First-principles data

Cl dopant at a symmetric tilt grain boundary in bcc Mo (Σ17, boundary plane (530), rotation axis [001]), substituting for Mo, 3.46 solute atoms per nm²
functional: PBEsol + Landauer transport
remark: the same calculation in r2SCAN missed its lab check on pure metals' clean boundaries; the solute changed the boundary's structure; may not be converged
ΔγGB (specific resistance change from the clean GB): 0.393 fΩ m²
specific resistance: 1.20 fΩ m²
electron reflection coefficient R (mean): 59.9 %
area-normalised Landauer conductance, G/A: 0.4970 ×10¹⁵ S/m²

Ti at the Σ9 (114)[1-10] symmetric tilt grain boundary in fcc Cu, substituting for Cu, 3.69 solute atoms per nm²
functional: PBEsol + Landauer transport
remark: the same calculation in r2SCAN missed its lab check on pure metals' clean boundaries; a lower structure may exist; may not be converged
ΔγGB (specific resistance change from the clean GB): 0.294 fΩ m²
specific resistance: 0.412 fΩ m²
electron reflection coefficient R (mean): 31.9 %
area-normalised Landauer conductance, G/A: 0.7732 ×10¹⁵ S/m²

Ni solute at the (10-12)[1-210] STGB in hcp Ru, substituting for Ru, 2.92 solute atoms per nm²
functional: r²SCAN + Landauer transport
remark: this method missed its lab check on pure metals' clean boundaries; may not be converged
ΔγGB (specific resistance change from the clean GB): -0.040 fΩ m²
specific resistance: 0.504 fΩ m²
electron reflection coefficient R (mean): 46.7 %
area-normalised Landauer conductance, G/A: 0.9268 ×10¹⁵ S/m²

Cl substituting for Ni at the Σ5 (310)[001] symmetric tilt grain boundary in CsCl-type NiAl, 1.29 solute atoms per nm²
functional: LAK + Landauer transport
remark: the same calculation in r2SCAN missed its lab check on pure metals' clean boundaries
ΔγGB (specific resistance change from the clean GB): 0.234 fΩ m²
specific resistance: 0.828 fΩ m²
electron reflection coefficient R (mean): 45.2 %
area-normalised Landauer conductance, G/A: 0.5463 ×10¹⁵ S/m²